Computed values

orthorhombic Al3Ni in Pnma, exchange of a host Ni atom with a neighboring Ni vacancy, 4.07 Å jump with fractional vector 0.26, 0.5, 0.11 by RPBE (remark: not checked against measurements; the jump passes through an intermediate minimum) => migration energy Em 2.58 eV
CuAl in C2/m, jump of one host Cu atom into a neighboring Cu vacancy, 2.63 Å jump with fractional vector -0.15, 0, -0.47, from the 4i Cu site whose nearest neighbor is Al at 2.38 Å to the 4i Cu site whose nearest neighbor is Al at 2.49 Å, cell with β = 125° by RPBE (remark: not checked against measurements) => migration energy Em 0.83 eV, backward hop barrier 0.69 eV
cubic molybdenum (Mo) in Im-3m, vacancy-mediated jump of one Ti solute atom into an adjacent vacant Mo site, 2.73 Å jump with fractional vector 0.5, 0.5, 0.5 by GGA-PBEsol (remark: not checked against measurements) => migration energy Em 1.13 eV
hexagonal pentatitanium trisilicide (Ti5Si3) in P6_3/mcm, exchange of a host Ti atom with a neighboring Ti vacancy, 3.22 Å jump with fractional vector -0.25, 0.25, 0, from the 6g Ti site to an equivalent one by r²SCAN (remark: not checked against measurements; not relaxed in its magnetic state) => migration energy Em 2.07 eV
cubic tungsten (W) in Im-3m, vacancy-mediated jump of one Re solute atom into an adjacent vacant W site, 2.74 Å jump with fractional vector 0.5, 0.5, 0.5 by GGA-PBEsol (remark: not checked against measurements) => migration energy Em 1.80 eV
orthorhombic Al2Ti in Cmmm, exchange of a host Al atom with a neighboring Al vacancy, 2.8 Å jump with fractional vector 0.5, 0, 0.5, from the 2b Al site to the 2d Al site, with the a axis shorter than b by r²SCAN (remark: not checked against measurements) => migration energy Em 1.09 eV, backward hop barrier 1.11 eV
cubic rhodium metal (Rh) in Fm-3m, vacancy-mediated jump of one Mo solute atom into an adjacent vacant Rh site, 2.69 Å jump with fractional vector 0, 0.5, 0.5 by GGA-PBEsol (remark: not checked against measurements) => migration energy Em 2.21 eV
cubic silver (Ag) in Fm-3m, vacancy-mediated jump of one Al solute atom into an adjacent vacant Ag site, 2.9 Å jump with fractional vector 0, 0.5, 0.5 by RPBE (remark: not checked against measurements) => migration energy Em 0.42 eV
tetragonal titanium trialuminide (Al3Ti) in I4/mmm, exchange of a host Ti atom with a neighboring Ti vacancy, 3.83 Å jump with fractional vector 0, -1, 0, D022 structure by GGA-PBEsol (remark: not checked against measurements; another atom leaves its site on the way) => migration energy Em 5.68 eV
rhombohedral Al5Mo in R-3c, exchange of a host Al atom with a neighboring Al vacancy, 2.71 Å jump with fractional vector 0.34, 0, 0.08, from the 12c Al site to the 18e Al site by GGA-PBEsol (remark: not checked against measurements) => migration energy Em 0.64 eV, backward hop barrier 0.43 eV
Ir in Fm-3m, jump of one solute Pt atom into a neighboring Ir vacancy, 2.72 Å jump with fractional vector 0, 0.5, 0.5 by GGA-PBEsol (remark: not checked against measurements) => migration energy Em 2.08 eV
cubic aluminum (Al) in Fm-3m, vacancy-mediated jump of one Pt solute atom into an adjacent vacant Al site, 2.83 Å jump with fractional vector 0, 0.5, 0.5 by GGA-PBEsol (remark: not checked against measurements) => migration energy Em 0.97 eV
cubic tantalum (Ta) in Im-3m, vacancy-mediated jump of one Re solute atom into an adjacent vacant Ta site, 2.86 Å jump with fractional vector 0.5, 0.5, 0.5 by r²SCAN (remark: not checked against measurements) => migration energy Em 1.44 eV
hexagonal ruthenium (Ru) in P6_3/mmc, vacancy-mediated jump of one Rh solute atom into an adjacent vacant Ru site, 2.7 Å jump with fractional vector 1, 1, 0 by RPBE (remark: not checked against measurements) => migration energy Em 2.04 eV
Nb in Im-3m, jump of one solute Ag atom into a neighboring Nb vacancy, 2.86 Å jump with fractional vector 0.5, 0.5, 0.5 by r²SCAN (remark: not checked against measurements) => migration energy Em 0.95 eV
cubic platinum dialuminide (PtAl2) in Fm-3m, exchange of a host Pt atom with a neighboring Pt vacancy, 4.18 Å jump with fractional vector 0, 0.5, 0.5 by GGA-PBEsol (remark: not checked against measurements; the jump passes through an intermediate minimum) => migration energy Em 2.77 eV
cubic copper (Cu) in Fm-3m, vacancy-mediated jump of one Zn solute atom into an adjacent vacant Cu site, 2.53 Å jump with fractional vector 0, 0.5, 0.5 by r²SCAN (remark: not checked against measurements) => migration energy Em 0.58 eV
RhAl in Pm-3m, jump of one host Al atom into a neighboring Al vacancy, 2.98 Å jump with fractional vector 1, 0, 0 by RPBE (remark: not checked against measurements) => migration energy Em 1.91 eV
cubic gold (Au) in Fm-3m, vacancy-mediated jump of one Sb solute atom into an adjacent vacant Au site, 2.92 Å jump with fractional vector 0, 0.5, 0.5 by RPBE (remark: not checked against measurements) => migration energy Em 0.48 eV
trigonal Cu2Al3 in P-3m1, exchange of a host Al atom with a neighboring Al vacancy, 2.94 Å jump with fractional vector 0.33, 0.67, 0.35, from the 1a Al site to the 2d Al site by r²SCAN (remark: not checked against measurements) => migration energy Em 0.53 eV, backward hop barrier 0.79 eV
cubic Mo3Al in Pm-3n, exchange of a host Mo atom with a neighboring Mo vacancy, 2.47 Å jump with fractional vector 0.5, 0, 0 by GGA-PBEsol (remark: not checked against measurements) => migration energy Em 1.53 eV
tetragonal pentatungsten trisilicide (W5Si3) in I4/mcm, exchange of a host Si atom with a neighboring Si vacancy, 2.47 Å jump with fractional vector 0, 0, -0.5, from the 4a Si site to an equivalent one by RPBE (remark: not checked against measurements) => migration energy Em 1.04 eV
Al8Mo3 in C2/m, jump of one host Al atom into a neighboring Al vacancy, 2.71 Å jump with fractional vector 0.26, 0, -0.08, from the 4i Al site whose nearest neighbor is Al at 2.68 Å to an equivalent one, cell with β = 101° by GGA-PBEsol (remark: not checked against measurements) => migration energy Em 0.43 eV
Al3Lu in Pm-3m, jump of one host Al atom into a neighboring Al vacancy, 2.94 Å jump with fractional vector 0.5, 0, 0.5 by RPBE (remark: not checked against measurements) => migration energy Em 0.76 eV
LiAl in Fd-3m, jump of one host Li atom into a neighboring Li vacancy, 2.75 Å jump with fractional vector -0.25, 0.25, 0.25 by r²SCAN (remark: not checked against measurements) => migration energy Em 0.12 eV
monoclinic AuAl in P2_1/m, exchange of a host Al atom with a neighboring Al vacancy, 2.99 Å jump with fractional vector 0.16, -0.5, 0.36, from the 2e Al site whose nearest neighbor is Au at 2.61 Å to an equivalent one, cell with β = 92° by RPBE (remark: not checked against measurements) => migration energy Em 0.58 eV
orthorhombic Ni5Al3 in Cmmm, exchange of a host Al atom with a neighboring Al vacancy, 3.31 Å jump with fractional vector 0.5, 0.06, 0, from the 4j Al site to an equivalent one, with the a axis shorter than b by RPBE (remark: not checked against measurements) => migration energy Em 2.42 eV